Computed values

tetragonal Bi₂Ru₆Ti₅ in I4/mmm by r2SCAN => computed band gap 0.0 eV